Computed values

With PBEsol, we obtain for GeV2N4 [Fd-3m] a formation enthalpy of -0.7 eV/atom.